PbBiAuS3 [R3m] by HSE06 with spin-orbit coupling → HSE06+SOC band gap indirectness (E_dir − Eg) 0.77 eV, valley splitting energy at the top of the valence band with the HSE06 hybrid functional 78 meV, Rashba contribution to the spin texture at the conduction band edge (HSE06) 100 %